DFT results

compound  space group  method  result
hexagonal strontium copper silicide (SrCuSi)  P63/mmc, No. 194  r²SCAN  C11 109 GPa; C12 67.9 GPa; C13 29.9 GPa; C33 102 GPa; C44 34.4 GPa
Gd4BC2Br3  P21/m  r²SCAN  log-log slope of magnetic moment versus volume 0.04; bulk modulus (K) 58.4 GPa